r²SCAN with HSE06 band edges gives B vacancy in Ag3BO3 [R-3c] a transition level above valence band (+2/+1) of 0.35 eV, a transition level below conduction band (+2/+1) of 1.87 eV, a transition level above valence band (+1/0) of 0.94 eV, a transition level below conduction band (+1/0) of 1.27 eV, a transition level above valence band (0/-1) of 1.43 eV and a transition level below conduction band (0/-1) of 0.79 eV.
r²SCAN with HSE06 band edges predicts that As(Zn) in chalcopyrite zinc silicon arsenide [I-42d] has a transition level above valence band (+2/+1) of 0.18 eV, a transition level below conduction band (+2/+1) of 1.58 eV, a transition level above valence band (+1/0) of 1.12 eV, a transition level below conduction band (+1/0) of 0.65 eV, a transition level above valence band (0/-1) of 1.29 eV and a transition level below conduction band (0/-1) of 0.48 eV.
r2SCAN gives Y on Ca's site next to interstitial H in CaF2 [Fm-3m] (remark: Y_Ca–H_i(+2) is lower with its parts further apart) a transition level above valence band (+2/0) of 4.19 eV.
PBE0 gives S on O's site next to interstitial O in alpha-quartz SiO2 [P3221] (remark: S_O–O_i(+2) has rearranged away from the named sites; the host may rearrange around S_O–O_i(+2)) a transition level above valence band (+2/+1) of 1.28 eV.
r²SCAN with HSE06 band edges gives H(i) in AgAlSeS [Cc] a transition level above valence band (+1/-1) of 1.63 eV and a transition level below conduction band (+1/-1) of 1.05 eV.
HSE06 gives V(Si) in calcium metasilicate-walstromite (site multiplicity 2, Wyckoff letter i, coordinates 0.27, 0.77, 0.98) (remark: further charges may be stable) a transition level above valence band (+2/0) of 1.38 eV, a transition level below conduction band (+2/0) of 5.23 eV, a transition level above valence band (0/-1) of 2.47 eV, a transition level below conduction band (0/-1) of 4.14 eV, a transition level above valence band (-1/-2) of 3.74 eV and a transition level below conduction band (-1/-2) of 2.86 eV.
HSE06 gives interstitial H in TlNdS2 [R-3m] (remark: 4f levels left out) a transition level above valence band (+1/-1) of 0.95 eV and a transition level below conduction band (+1/-1) of 1.20 eV.
r²SCAN+rVV10 with HSE06 band edges predicts that interstitial H in HgCd7Te8 [F-43m] has a transition level above valence band (+1/-1) of 1.09 eV and a transition level below conduction band (+1/-1) of 0.19 eV.